Task: estimate the rev-vdW-DF2 result for dissociation of adsorbed CH₃CH(CH₃)NCCH₂ into CH₃C(CH₃)NCCH₂* and H* on Si-terminated CoSi₂(111) (remark: this method missed its lab check).
Answer: activation energy from the adsorbed reactant 1.16 eV and ETS relative to the gas-phase reactant -1.29 eV

Q: What does ωB97M-V/SMD//B3LYP-D4 give for the aqueous-phase reaction of HF₂⁻ with GeH₂F-GeH₃ (Ge cluster model) that breaks the Ge-Ge bond (associative pathway, 3 additional explicit waters, etchant concentration 1 mol/L) (remark: this method missed its lab check; no saddle was found, so a constrained structure stands in for it)?
A: The Gibbs free energy of the first transition state (Ge-F bond formation) relative to the separated reactants at 25 °C is 32.4 kJ mol⁻¹.

Q: What does r2SCAN+rVV10 give for a freestanding ZrO₂ membrane with (011) faces and 7 cation layers, derived from the monoclinic P21/c polymorph (without adsorbed species) (remark: not checked against measurements)?
A: The effective coordination number CN_eff for cation plane 7, starting from the termination with the higher vacuum level is 5.2.

Q: What does HSE06 on r2SCAN geometries give for an In atom (bonded to 5 O; to 6 O without the defect; 2.60 Å from the defect) at interstitial H (charge -1; as H on metal; nearest metals Zn at 1.7 Å, In at 1.9 Å, In at 2.6 Å, Zn at 2.7 Å and In at 3.0 Å) in amorphous In-Ga-Zn-O (In:Ga:Zn = 2:1:1) (remark: such values missed their lab check, which had only other elements; a learned potential made the glass; usually not the lowest form at this charge)?
A: The ¹¹⁵In quadrupolar coupling constant C_Q is -272 MHz.

Q: What does DFT-r2SCAN give for the F_O defect in amorphous InGaZnO₄ with a low mass density of 4.75 g cm⁻³ (site-averaged, EF at the CBM, relative to ½F₂ and ½O₂) (remark: a learned potential made the glass; not checked against measurements)?
A: The formation energy at charge +1 is -0.79 eV.

Task: estimate the r2SCAN on HSE06 geometries result for the Al_{Ti}-V_{O} associate in rutile TiO₂ (charge 0, spin 1/2, about C1 symmetry, nucleus: O with 3 Ti at 1.87 to 2.01 Å, 2.01 Å from the atom with the most spin).
Answer: ¹⁷O NQCC 1.04 MHz and spin density integrated over the atom's Voronoi cell 0.016 electrons

Q: What does ωB97M-V//ωB97X-D3(BJ) give for gaseous CoCl (name: cobalt monochloride) (remark: not a one-electron transition, so may not be a spectrum's first strong band)?
A: The Co 3d contribution to the hole orbital after ionisation without geometry relaxation is 72 %, the Co 4s contribution to the hole orbital after ionisation without geometry relaxation is 24 % and the root-mean-square (RMS) radius of the orbital from which the electron is removed in vertical ionization is 1.1 Å.

Task: estimate the PBEsol ΔSCF on r2SCAN+rVV10 geometries result for an O atom (in C5H8O2; bonded to C, and to Si of the surface; accepting an H bond from O) of reacted acetylacetone (enol) (inserted into a surface Si-Si bond) on Si(100)-(2×1):H,NH₂ with one of each on every dimer and all NH₂ along the same edge of the row (surface concentration Γ = 0.85 nm⁻²) (remark: other products may be lower).
Answer: O 1s core-electron binding energy (CEBE) from the adsorbate-free substrate's vacuum level on a scale anchored to one measured line 535.98 eV

Task: estimate the r2SCAN+rVV10 result for a wurtzite-phase GaN (0001) layer between two grounded O-terminated RuO₂ (101) contacts (8 cation planes thick, rutile RuO2 strained to fit the film, single domain, at the interface that the polarization points toward) (remark: not checked against measurements; the electrode is strained by up to 5.2%; an electrode reconstructed; an interface reacted).
Answer: film–electrode spacing, measured from the outermost cations to the first electrode plane 1.74 Å, rumpling of the electrode's first atomic plane 0.09 Å, net Bader charge on the half of the electrode adjacent to the interface -4.08 e/nm², mean Bader charge on the outermost nitrogen atoms of the film -1.59 e and greatest out-of-plane protrusion of the film's N atoms past its interfacial cation layer -0.50 Å

Task: estimate the HSE06-D3(BJ)//r2SCAN+rVV10 result for the etch reaction ZnO(s) + 2 HCl(g) + DME(g) → ZnCl2(DME)(g) + H2O(g) (DME = 1,2-dimethoxyethane) of ZnO (bulk) (P63mc) (remark: only r2SCAN+rVV10 has a lab check's verdict).
Answer: energy change of the overall reaction per etched atom -1.06 eV

Task: estimate the B2GP-PLYP-D3(BJ)//ωB97X-D3(BJ) result for RhOI → RhO + I (gas phase) (remark: not checked against measurements).
Answer: BDE at 0 K 2.41 eV

Task: estimate the DFT-PBEsol result for Ru_4 cluster on the clean α-MoO₃(010) surface (most stable cluster geometry obtained, surface reaction not included) (remark: the same calculation in r2SCAN+rVV10 missed its lab check).
Answer: per-atom dissociation energy of the supported cluster into isolated adatoms 0.94 eV, ΔE per atom relative to bulk metal 2.05 eV, per-atom atomization energy of the supported cluster, to free atoms and the bare surface 5.72 eV and energy cost of dividing into two surface-bound clusters with 2 and 2 atoms 0.77 eV

Task: estimate the CCSD(T)//ωB97X-D3(BJ) result for SiH₃⁻ formation from Zr(SiH₃)Cl₃ by gas-phase DEA with loss of neutral ZrCl₃ (remark: not checked against measurements).
Answer: thermochemical reaction threshold ΔE(0 K) 0.99 eV

Q: What does B3LYP-D4/C-PCM give for the first transition state in the aqueous cleavage of the Si-O bond of Si(OH)2-O in the ring Si(OH)2O(Si(OH)2O)2 (a cluster model of strained SiO2) by F⁻ (3 further explicit waters, etchant at 1 mol/L, associative path; at this point: Si-F forms)?
A: The Si-O bond distance (bond to the leaving group) is 1.655 Å, the unsigned wavenumber of the imaginary mode is 170 1/cm, the forming Si–F bond distance is 2.127 Å and the ∠(incoming group···central atom–leaving group) is 84 °.

Task: estimate the transition-state theory on optB88-vdW//r2SCAN+rVV10 result for the reaction O-H* + SiH3Cl → O-SiH2Cl* + H2 on amorphous Al₂O₃ with 7.2 OH/nm² (1.11 nm² slab cell, gas phase at 10 Pa) (remark: r2SCAN+rVV10 missed its lab check on sticking probabilities; a higher saddle may lie on the way; includes a surface proton's move; one patch of a glass that a learned potential made; other bonds change too; the slab has a lower form; with estimated vibrations).
Answer: log k (base 10, k in s⁻¹) for the surface reaction from the adsorbed state at 250 °C 3.4

Task: estimate the DFT-r2SCAN result for an O atom (neighbours Zn at 1.96 Å (which has 4 O), Zn at 2.02 Å (4 O), Zn at 2.02 Å (5 O), In at 2.16 Å (5 O); 2.48 Å from the defect) at interstitial H (charge 0; as H on metal; nearest metals Zn at 1.7 Å, In at 2.1 Å, In at 2.5 Å, Zn at 2.9 Å and Zn at 3.0 Å) in amorphous In-Zn oxide (In:Zn = 1:2) (remark: a learned potential made the glass; the structure isn't a minimum in HSE06; this form is never the stable one in HSE06).
Answer: Ns↑ − Ns↓ in the atom's PAW sphere 0.003 electrons and p component of the local spin magnetization in the PAW sphere 0.122 electrons